Calculated properties

Formula & Symmetry & Case & Method & Remark & Result \\
\hline
bare NiSi(010), in the setting Pnma, whose b is the shortest axis & - & Si atom (bonded to 4 I, and to Si of the surface) of intact adsorbed SiI4, coverage 0.89 per nm² & PBEsol ΔSCF on r²SCAN+rVV10 geometries & not checked against measurements; the thin slab distorts; the surface is metastable, as it has a lower form; partly dissociated, with a bond stretched by over 18%; at best metastable, as a reacted form is lower & E_B(Si 2p3/2) + Φ(adsorbate-free surface) − E_B(Si 2p3/2 of Si bonded to 4 I in gas-phase SiI4) -3.12 eV \\
HfSiO4 & I41/amd & Bi on Hf's site, charge 0, spin 1/2, about D2d symmetry, nucleus: O with 1 Si at 1.63 Å, 1 Hf at 2.12 Å and 1 Bi at 2.35 Å, 2.35 Å from the atom with the most spin, mean of 4 alike & HSE06 & - & a_iso(¹⁷O) -13.9 MHz; uniaxial hyperfine constant b of the oxygen-17 nucleus (A∥ = a + 2b) -10.6 MHz; oxygen-17 quadrupole coupling constant (QCC) 3.26 MHz; electric field gradient asymmetry parameter 0.73; Voronoi atomic spin population ρ 0.061 electrons; integrated s spin density inside the atomic PAW sphere 0.002 electrons \\
A-lanthanum sesquioxide & - & lanthanum-vacancy-assisted migration of lanthanum-site beryllium, path: the lowest for long-range travel within one plane, charge -4 & r2SCAN & the pair may not be bound; not checked against measurements & activation energy for migration 0.80 eV \\
polar orthorhombic (Pca21) ZrO2 with Ga on 12.5% of the cation sites and compensating vacancies on 3.12% of the O sites & - & (111) film at 0% biaxial strain, one quasi-random Zr28Ga4O62 cell, single domain, axis 1 the long one and 3 along the polarization as counted from fluorite & r²SCAN+rVV10 & not checked against measurements; the polar phase is strongly distorted & d33,f (clamped film, out-of-plane) -2.66 pm/V \\
amorphous SiO2 with 4.1 OH per nm² & - & band of the bend of OH bonded to Si (mixed with the rock of CH3 bonded to C; rock of CH3 bonded to N; the highest in wavenumber of 3 such; 2 modes per cell) at the reacting site before the step (O)2Hf(NEtMe)2* + H2O → (O)2Hf(NEtMe)(OH)* + HNEtMe (earlier: Hf(NEtMe)4 binds at O-H and loses NEtMe as HNEtMe, then the grafted group loses NEtMe as HNEtMe to another O-H), 1.5 nm² cell & r²SCAN+rVV10 & such values missed their lab check in r2SCAN+rVV10; one small patch, and a learned potential made the glass & harmonic vibrational frequency (intensity-weighted average) 1082 cm^-1 \\
gallium monophosphide (GaP) & - & Cd_Ga–Zn_Ga pair, charge -1, spin 1/2, about Cs symmetry, nucleus: Cd with 4 P at 2.48 to 2.55 Å, part of the defect, 2.55 Å from the atom with the most spin & r²SCAN on HSE06 geometries & - & Voronoi atomic spin population ρ 0.043 electrons \\
elementary step SiH2Cl2* → SiH2Cl* + Cl* on the Co/Si-terminated CoSi(100) surface precovered by 1.3 iPr-amd nm⁻² & - & 1.56 nm² cell, iPr-amd: N,N'-diisopropylacetamidinate & RPBE//rev-vdW-DF2 & not checked against measurements; it may split as it lands & reaction energy for separately adsorbed reactants and products -0.44 eV \\
thermal ALD of Ni on Ni(111) from Ni(Me-amd)2, then H2O & - & doses: 10 Pa for 2 s then 100 Pa for 10 s, with 5 s purges, Me-amd: N,N'-dimethylacetamidinate & a mean-field microkinetic model on r²SCAN+rVV10//rev-vdW-DF2 (worse than guessing on published processes) & this model missed its lab check; the model has no sink for the precursor's carbon, so any that stays limits growth & lower limit of the ALD temperature window (scanned from 50 to 400 °C) 375 °C \\
the aqueous oxidation of the Si-H bond of Si(GeH3)3-H (a cluster model of SiGe) by H2O2 with HF & - & 3 further explicit waters, etchant at 1 mol/L, its parts already together, one-step oxidation & r²SCAN-D4/SMD//B3LYP-D4 & this method missed its lab check & Δ‡G at 25 °C (greatest increase from the reactants or any preceding local minimum) 103.0 kJ/mol; log10 of the per-bond transition state theory rate in s⁻¹ at 25 °C with 1 M preformed etchant complex -5.3 \\
gaseous ZnMe(OSiMe3) & - & name: methyl(trimethylsiloxo)zinc & binary-encounter-Bethe (BEB) theory on G0W0 levels//ωB97X-D3(BJ) & not checked against measurements & E(σ_max) for electron-impact ionization 77 eV \\
In-Ga-O in the amorphous phase (In:Ga at. ratio 1:5) & - & Ga atom (bonded to 4 O at 1.85 to 1.94 Å), defect-free quenched configuration #7 & HSE06 on r²SCAN geometries & such values missed their lab check; a learned potential made the glass & quadrupole interaction constant C_Q of the ⁷¹Ga nucleus -17.1 MHz \\
homogeneous gas-phase protolytic reaction between Ta(CH3)3Cl2 and CH3OH producing Ta(CH3O)(CH3)2Cl2 and CH4 & - & - & transition-state theory with Eckart tunneling on CCSD(T)//ωB97X-D3(BJ) & the same calculation in ωB97M-V missed its lab check on rates; its basis overbinds saddles with such heavy atoms, so the barrier is probably too low & log₁₀ of the rate coefficient in cm³ molecule⁻¹ s⁻¹ at 100 °C in the high-pressure limit -18.4; log₁₀ of the rate coefficient in cm³ molecule⁻¹ s⁻¹ at 200 °C in the high-pressure limit -17.6; log₁₀ of the rate coefficient in cm³ molecule⁻¹ s⁻¹ at 300 °C in the high-pressure limit -17.1; log₁₀ of the rate coefficient in cm³ molecule⁻¹ s⁻¹ at 400 °C in the high-pressure limit -16.7 \\
SiHCl3* → SiCl3* + H* on NiSi2(111), Si-terminated, 7.8 CO nm⁻² precoverage & - & slab cell with a surface area of 1.15 nm² & harmonic transition-state theory on optB88-vdW//rev-vdW-DF2 & the same calculation in rev-vdW-DF2 missed its lab check on clean surfaces' barriers; the surface itself rearranges; the layer rearranges into a lower form than its reference; the layer has a lower arrangement that the search missed; counts from the reactant's rearranged layer; the top may be too high, as its layer is in a higher form than the reactant's; the layer is metastable; only an estimate, as no saddle converged; may be too fast, as any rise to the separated fragments isn't counted & log10 k_f(200 °C) in s⁻¹ -10.8; log10 k_f(300 °C) in s⁻¹ -6.9; log10 k_f(400 °C) in s⁻¹ -4.1 \\
gaseous BH(NHMe)2 & - & name: bis(methylamino)borane & binary-encounter-Bethe (BEB) theory on Hartree-Fock orbitals with an ωB97M-V threshold & this method missed its lab check & peak electron-impact total ionization cross section (TICS) 12.4 Å² \\
Ge at the (10-13)[1-210] symmetric tilt grain boundary in hcp Ru & - & substituting on the most open Ru site, one solute atom per 0.67 nm² & r2SCAN & this method missed its lab check & E_seg vs. substitutional solute in bulk Ru (E_seg < 0: segregation favored) -0.34 eV \\
bare (110)-oriented Ta & - & band of the bend of CH bonded to two C and Ta (the lower in wavenumber of 2 such; one mode per cell) at the reacting site after the step RuCp2 → Ru(C5H5)* + C5H5*, 1.2 nm² per periodic cell & rev-vdW-DF2 & not checked against measurements; the product may have lower forms & I_IR per cell (E ⊥ surface) 1.0 km/mol \\